Within r2SCAN, a neutral In interstitial in NiIn2SnO6 in R3 (40-atom cell) (remark: doubtful: the moment doesn't fit the electron count, so bands are partly filled on this k-mesh) is found to have a net spin magnetisation per cell of 6.555 Bohr magnetons and a max. atomic spin moment ms of 1.631 Bohr magnetons.
A neutral Rb vacancy (12-fold site) in Rb5NaO2Te in P4/mmm (36-atom cell) was studied in HSE06 (remark: doubtful), where its net spin magnetisation per cell equals 1 Bohr magnetons.
The point defect Re_Ru in O6 Ru2 Sr1 in P3̄1m, No. 162 (1 out of 6) was studied in r2SCAN+rVV10, where its net spin magnetisation per cell equals 1 Bohr magnetons and its max. atomic spin moment ms equals 1.546 Bohr magnetons.
Within LDA, the point defect Si_Al in Al1 Cl1 S1 in P2₁/m, No. 11 (1 out of 8) is found to have a net spin magnetisation per cell of 0.996 Bohr magnetons and a max. atomic spin moment ms of 0.210 Bohr magnetons.
The point defect Nb_Mo in Cs1 Mo2 O8 V1 in P3̄, No. 147 (1 out of 6) was studied in r2SCAN, where its net spin magnetisation per cell equals 5 Bohr magnetons.
The neutral point defect V_Br (5-fold site) in Br5 Ga1 K4 in I4, No. 79 (calculated in a cell of 30 atoms) was studied in SCAN+rVV10, where its net spin magnetisation per cell equals 0.999 Bohr magnetons and its max. atomic spin moment ms equals 0.166 Bohr magnetons.
Within WC, the neutral point defect V_Hf in Bi1 Cu1 Hf1 S4 in Imma, No. 74 (calculated in a cell of 28 atoms) is found to have a net spin magnetisation per cell of 0.007 Bohr magnetons and a max. atomic spin moment ms of 0.001 Bohr magnetons.
Within r2SCAN, the neutral point defect V_Zn (site 2 of 2) in ordered Mg₀.₅Zn₀.₅O in Cmmm, No. 65 (calculated in a cell of 24 atoms) (remark: doubtful: the moment doesn't fit the electron count, so bands are partly filled on this k-mesh) is found to have a net spin magnetisation per cell of 1.75 Bohr magnetons and a max. atomic spin moment ms of 0.220 Bohr magnetons.
Within r2SCAN+rVV10, the neutral point defect V_Al (site 1 of 5) in Al5 In1 Sb6 in P3m1, No. 156 (calculated in a cell of 48 atoms) (remark: doubtful) is found to have a net spin magnetisation per cell of 0.999 Bohr magnetons.
A neutral Se vacancy (4-fold site) in In2Se5 in I4/m (28-atom cell) was studied in PBEsol (remark: doubtful: the moment doesn't fit the electron count, so bands are partly filled on this k-mesh), where its net spin magnetisation per cell equals 0.811 Bohr magnetons and its max. atomic spin moment ms equals 0.080 Bohr magnetons.
Within PBE0, the point defect Se_Sb in Cs1 Sb1 Sn1 in P3m1, No. 156 (1 out of 9) (remark: doubtful) is found to have a net spin magnetisation per cell of 1 Bohr magnetons.
The neutral point defect Se_Ag in Ag1 Ca1 La1 Se3 in Cmcm, No. 63 (calculated in a cell of 36 atoms) was studied in r2SCAN+D3(BJ)-ATM, where its net spin magnetisation per cell equals 1 Bohr magnetons and its max. atomic spin moment ms equals 0.233 Bohr magnetons.
Within r2SCAN, the point defect Si_In (site 1 of 2) in In2 Mn1 O6 Zn1 in R3, No. 146 (1 out of 8) is found to have a net spin magnetisation per cell of 13 Bohr magnetons and a max. atomic spin moment ms of 2.966 Bohr magnetons.
Within r2SCAN+rVV10, the point defect Ni_Fe in langasite-type Sr₃Fe₃Si₂SbO₁₄ (1 out of 6) (remark: not the ground state) is found to have a net spin magnetisation per cell of 28 Bohr magnetons and a max. atomic spin moment ms of 3.899 Bohr magnetons.
The point defect Ga_V in Nb1 O5 V1 in Pnma, No. 62 (1 out of 4) was studied in r2SCAN+rVV10 (remark: doubtful), where its net spin magnetisation per cell equals 2 Bohr magnetons.
Within PBEsol, the point defect Au_Zn in N6 Zn1 in C2, No. 5 (dopant: Au, 25%) (remark: doubtful: the cell isn't fully relaxed) is found to have a net spin magnetisation per cell of 0.996 Bohr magnetons and a max. atomic spin moment ms of 0.323 Bohr magnetons.
Within r2SCAN, the point defect Be_Ni in Ni2 O4 Si1 in Fd3̄m, No. 227 (dopant: Be, 25%) is found to have a net spin magnetisation per cell of 6 Bohr magnetons and a max. atomic spin moment ms of 1.674 Bohr magnetons.
Within r2SCAN+D3(BJ), Bi substituting for S (4-fold site) in AgAlS2 in P3m1 (5.56% Bi) (remark: doubtful: the moment doesn't fit the electron count, so bands are partly filled on this k-mesh) is found to have a net spin magnetisation per cell of 0.778 Bohr magnetons and a max. atomic spin moment ms of 0.169 Bohr magnetons.
The point defect Au_In in delafossite CuInO₂ (1 out of 7) was studied in PBEsol+SOC, where its net spin magnetisation per cell equals 1.94 Bohr magnetons, its max. atomic spin moment ms equals 0.669 Bohr magnetons and its highest atom-resolved orbital moment mL in absolute value equals 0.278 Bohr magnetons.
Within r2SCAN+D3(BJ), P substituting for S (next to 3 Pt) in a sheet of VPt3S2Se6 (1 in 6) is found to have a net spin magnetisation per cell of 2.007 Bohr magnetons and a max. atomic spin moment ms of 1.271 Bohr magnetons.
Within PBEsol, a neutral Pb-on-Te antisite in Pb2STe in R-3m (32-atom cell) (remark: doubtful: the moment doesn't fit the electron count, so bands are partly filled on this k-mesh) is found to have a net spin magnetisation per cell of 1.493 Bohr magnetons and a max. atomic spin moment ms of 0.237 Bohr magnetons.
Within r2SCAN+D3(BJ), Zr substituting for Bi in Bi4Si3O12 in I-43d (1 in 8) is found to have a net spin magnetisation per cell of 1 Bohr magnetons and a max. atomic spin moment ms of 0.364 Bohr magnetons.
Zn substituting for Ag (3-fold site) in Ca2RuAg3O6 in C2/m (1 in 9) was studied in r2SCAN+D3(BJ) (remark: not the ground state), where its net spin magnetisation per cell equals 8 Bohr magnetons and its max. atomic spin moment ms equals 1.723 Bohr magnetons.
H substituting for O (1-fold site) in Sn3PO4F3 in P1 (1 in 12) was studied in SCAN+rVV10, where its net spin magnetisation per cell equals 1 Bohr magnetons and its max. atomic spin moment ms equals 0.144 Bohr magnetons.